Simulation summary

Within DFT-LDA, a two-dimensional crystal of Br₂FeI₂Ni (remark: doubtful: it includes the strain energy of another functional's geometry) is found to have a mixing energy relative to isostructural NiIBr and FeIBr sheets of 4.686 meV per atom.
A sheet of Fe3NiI4Br4 was studied in MACE-MPA-0 (machine-learned potential) (remark: doubtful: the cell and its end members may not have kept one structure), where its mixing energy relative to isostructural NiIBr and FeIBr sheets equals -0.506 meV per atom.
A two-dimensional crystal of Br₄FeI₄Ni₃ was studied in DFT-LDA (remark: doubtful: it includes the strain energy of another functional's geometry), where its mixing energy relative to isostructural NiIBr and FeIBr sheets equals 4.199 meV per atom.